Computed values

LaCu$_2$Zn$_2$ in I4/mmm, +3% biaxial strain in the (110) plane, other dimensions held; GGA-PBEsol; density of states within about 0.2 eV of the Fermi level: 0.663 states/eV per atom; energy relative to the unstrained cell: 16.73 meV/atom; mean in-plane stress, positive in tension: 4.714 GPa
CaRu$_2$BGe$_2$ in P4/mmm; r²SCAN; density of states within about 0.2 eV of the Fermi level: 0.331 states/eV per atom; Drude plasma energy (mean over directions): 3.769 eV; Drude plasma energy (in the basal plane): 3.698 eV; Drude plasma energy (along c): 3.908 eV; resistivity times mean free path, ρλ (mean over directions): 18.09 10⁻¹⁶ Ω m²; resistivity times mean free path, ρλ (in the basal plane): 18.82 10⁻¹⁶ Ω m²
Sc$_2$ZnAl in Pmma; BEEF-vdW; density of states within about 0.2 eV of the Fermi level: 0.709 states/eV per atom
Zr$_5$AlC$_2$ in P$\bar{6}$m2; SCAN; density of states within about 0.2 eV of the Fermi level: 0.390 states/eV per atom
ScPt$_2$ in I4/mmm; r2SCAN+D3(BJ)+SOC; density of states within about 0.2 eV of the Fermi level: 0.659 states/eV per atom; mean Fermi velocity: 3.304 10⁵ m/s
Pd$_3$In in Pm$\bar{3}$m, +2% uniaxial strain along [001], other dimensions held; r²SCAN; density of states within about 0.2 eV of the Fermi level: 0.740 states/eV per atom; mean Fermi velocity: 3.819 10⁵ m/s; energy relative to the unstrained cell: 3.419 meV/atom; uniaxial stress, positive in tension: 3.424 GPa
A15 Ta$_3$Sn, -2.4% biaxial strain in the (001) plane; GGA-PBEsol; density of states within about 0.2 eV of the Fermi level: 1.061 states/eV per atom; energy relative to the unstrained cell: 21.89 meV/atom; mean in-plane stress, positive in tension: -9.207 GPa
LaNi$_2$Sn in R$\bar{3}$m; r2SCAN+SOC; density of states within about 0.2 eV of the Fermi level: 0.799 states/eV per atom; mean Fermi velocity: 3.741 10⁵ m/s
Ce2TeH4 in R-3m; optB86b-vdW+SOC; density of states within about 0.2 eV of the Fermi level: 1.986 states/eV per atom; largest spin moment on one atom: 0.861 μB; largest orbital moment on one atom, in size: 0.758 μB
Sc$_4$InGaC$_2$ in P$\bar{6}$m2; r2SCAN+SOC; density of states within about 0.2 eV of the Fermi level: 0.453 states/eV per atom
IrNi in Pm$\bar{3}$m, on the lattice of IrAl; HSE12; density of states within about 0.2 eV of the Fermi level: 0.438 states/eV per atom; spin polarisation near the Fermi level: -65.62 %; largest spin moment on one atom: 1.410 μB
In$_2$Au$_4$PBi in I4/mmm; HISS (remark: doubtful: it relaxed to a cell whose proportions differ from the given one's by over 8%); density of states within about 0.2 eV of the Fermi level: 0.280 states/eV per atom